DFT results

At the DFT-r2SCAN level, hexagonal Ba<sub>2</sub>Pt<sub>7</sub>Zn<sub>12</sub> [P-6] shows a density of states at the Fermi level with spin-orbit coupling of 0.33 per eV per atom.
At the DFT-r2SCAN level, cubic CNb<sub>4</sub>Zn<sub>2</sub> [Fd-3m] shows a bulk elastic modulus of 198 GPa.
According to DFT-r2SCAN, rhombohedral N<sub>3</sub>Sn<sub>2</sub>Ti<sub>5</sub> [R-3m] has a 400–700 nm absorption cross section per volume of a sphere in water in the small-particle limit of 19 μm²/μm³ and a 700–1350 nm absorption cross section per volume of a sphere in water in the small-particle limit of 5.0 μm²/μm³.
At the DFT-r2SCAN level, rhombohedral Bi<sub>2</sub>CaGaO<sub>6</sub> [R3] shows a magnetization M of 0.1 Bohr magnetons per atom.
According to DFT-r2SCAN, tetragonal FeGeRh<sub>2</sub> [I4/mmm] has a shear modulus μ of 80.7 GPa, a tensile modulus of 216 GPa, a Poisson's coefficient ν of 0.34, a ρ of 10.3 g/cc, a B of 221 GPa and a universal anisotropy index A^U of 0.69.
According to DFT-r2SCAN, hexagonal Ga<sub>4</sub>Ni<sub>6</sub>Sr [P-6m2] has a shear modulus μ of 48.5 GPa, a tensile modulus of 130 GPa, a Poisson's coefficient ν of 0.33, a ρ of 7.73 g/cc, a B of 131 GPa and a universal anisotropy index A^U of 0.07.
According to DFT-r2SCAN, orthorhombic Ir<sub>6</sub>Mg<sub>5</sub>Nb [Immm] (remark: metallic, and in good metals electrons carry most of the heat) has a ratio of bulk to shear moduli (K/G) of 1.93, a compressional wave velocity of 4.83 km s⁻¹, a transverse speed of sound of 2.67 km s⁻¹, an average elastic wave velocity v<sub>m</sub> of 2.98 km s⁻¹, a Debye temperature (Θ<sub>D</sub>) of 360 K and a minimum lattice thermal conductivity κ<sub>min</sub> of 0.93 W m⁻¹ K⁻¹.
At the DFT-r2SCAN level, tetragonal CRhRu<sub>2</sub>Sc [P4/mmm] shows a product of resistivity and electron mean free path along the least favourable axis of 18.3 ×10⁻¹⁶ Ω m².
According to DFT-r2SCAN, NaLuAs2O7 [C2] has an average QTAIM charge of Na of 0.90 e, an average QTAIM charge of Lu of 2.30 e, an average QTAIM charge of As of 2.88 e and an average QTAIM charge of O of -1.28 e.
According to r2SCAN+U, rhombohedral Ba<sub>2</sub>Co<sub>9</sub>O<sub>14</sub> [R-3] has a magnetization M of 0.4 Bohr magnetons per atom.
At the DFT-HSE06 level, stillwellite-type BO<sub>5</sub>PPb shows a theoretical minimum direct band gap of 6.16 eV, a theoretical electronic band gap E<sub>g</sub> with SOC included of 5.47 eV and a theoretical spin-orbit-corrected direct band-gap energy of 5.55 eV.
According to r2SCAN+rVV10, monoclinic Dy<sub>2</sub>Na<sub>3</sub>Se<sub>6</sub>Sm [C2/m] has an electron effective mass of 0.49 m₀.
At the DFT-r2SCAN level, MgTiPd2 [P4/mmm] shows a nearest-neighbour bond length d(Ti–Pd) of 2.68 Å and a nearest-neighbour bond length d(Mg–Pd) of 2.83 Å.
According to DFT-r2SCAN, orthorhombic CoMn<sub>5</sub>V<sub>6</sub> [Immm] has an enthalpy of formation of -0.2 eV/atom.
At the r2SCAN+U level, monoclinic CoO<sub>4</sub>Sr<sub>2</sub> [C2/m] shows an average QTAIM charge of Sr of 1.60 e, an average QTAIM charge of Co of 1.74 e and an average QTAIM charge of O of -1.23 e.
According to DFT-r2SCAN, tetragonal NiPdTi<sub>4</sub> [P4/mmm] has a product of resistivity and electron mean free path along the least favourable axis of 18.7 ×10⁻¹⁶ Ω m².
According to DFT-r2SCAN, BaMg3Au [P21/m] has an average QTAIM charge of Ba of 1.08 e, an average QTAIM charge of Mg of 0.51 e and an average QTAIM charge of Au of -2.60 e.
According to DFT-r2SCAN, monoclinic B<sub>2</sub>O<sub>6</sub>TiZn [P2<sub>1</sub>/c] has a Zn 3d orbital occupancy per atom of 9.9, a zinc 3d band centre (filled states only, valence band top at zero) of -4.08 eV, a Ti 3d orbital occupancy per atom of 1.9, a titanium 3d band centre (filled states only, valence band top at zero) of -3.59 eV, a B 2p orbital occupancy per atom of 1.0 and a boron 2p band centre (filled states only, valence band top at zero) of -4.86 eV.
At the DFT-HSE06 level, orthorhombic Cl<sub>2</sub>Co<sub>2</sub>F<sub>5</sub>K<sub>3</sub> [Imm2] shows a largest magnitude of the magnetisation integrated over one Co-centred atomic sphere of 2.62 μB.
According to DFT-r2SCAN, monoclinic IO<sub>8</sub>RbS<sub>2</sub> [C2/m] has an E<sub>hull</sub> of 0.0 meV/atom, an atomisation energy per atom of 3.83 eV/atom, a ρ of 3.11 g/cc and a formation energy per atom including spin-orbit coupling of -1.281 eV/atom.
According to r2SCAN+rVV10, orthorhombic BaLiS<sub>3</sub>Sb [Pbam] has an electron effective mass of 0.50 m₀.
According to DFT-HSE06, hexagonal MnOSe<sub>6</sub>Y<sub>4</sub> [P6<sub>3</sub>mc] has a theoretical energy gap of 2.8 eV.
According to DFT-r2SCAN, triclinic Ir<sub>2</sub>Ni<sub>2</sub>Rh<sub>3</sub> [P-1] has a shear modulus μ of 142 GPa, a tensile modulus of 363 GPa, a Poisson's coefficient ν of 0.27, a ρ of 14.7 g/cc, a B of 266 GPa and a universal anisotropy index A^U of 0.44.
According to DFT-r2SCAN, monoclinic NiPt<sub>3</sub>Zn [C2/m] has a theoretical energy gap of 0.0 eV.
At the r2SCAN+rVV10 level, monoclinic C<sub>14</sub>H<sub>16</sub>N<sub>2</sub>O<sub>6</sub>Zn [P2<sub>1</sub>/c] shows an elastic constant C<sub>11</sub> of 43.6 GPa, an elastic constant C<sub>12</sub> of 17.7 GPa, an elastic constant C<sub>13</sub> of 26.9 GPa, an elastic constant C<sub>22</sub> of 23.4 GPa, an elastic constant C<sub>23</sub> of 18.2 GPa and an elastic constant C<sub>33</sub> of 41.6 GPa.
At the DFT-r2SCAN level, rhombohedral As<sub>2</sub>BaCd<sub>2</sub>O<sub>8</sub> [R-3] shows an average QTAIM charge of Ba of 1.69 e, an average QTAIM charge of Cd of 1.38 e, an average QTAIM charge of As of 2.77 e and an average QTAIM charge of O of -1.25 e.
According to r2SCAN+U, monoclinic Al<sub>4</sub>B<sub>2</sub>CoO<sub>10</sub> [P2<sub>1</sub>/c] has an avg. Bader vol. (Co) of 8.7 Å3, an avg. Bader vol. (Al) of 3.2 Å3, an avg. Bader vol. (B) of 1.2 Å3 and an avg. Bader vol. (O) of 11.8 Å3.
At the DFT-r2SCAN level, cubic AsCoHf [F-43m] shows a bulk elastic modulus of 171 GPa.
At the DFT-r2SCAN level, monoclinic AgAu<sub>6</sub>Zn<sub>2</sub> [C2/m] shows an average QTAIM charge of Ag of 0.17 e, an average QTAIM charge of Au of -0.25 e and an average QTAIM charge of Zn of 0.67 e.
At the DFT-HSE06 level, BiCd2ZrO6 [R3] shows a largest magnitude of the magnetisation integrated over one O-centred atomic sphere of 0.16 μB and a largest magnitude of the magnetisation integrated over one Bi-centred atomic sphere of 0.12 μB.
At the DFT-r2SCAN level, orthorhombic Ag<sub>2</sub>BaPd [Cmcm] shows an enthalpy of formation of -0.3 eV/atom.
At the DFT-HSE06 level, trigonal CsNi<sub>2</sub>Se<sub>3</sub> [P-3m1] shows a theoretical energy gap of 1.0 eV.